First-principles data

monoclinic CCl3F3Pb [No. 12] by HSE06+D3 -> mean distance from the Pb site to its 4 nearest neighbours 2.368 Å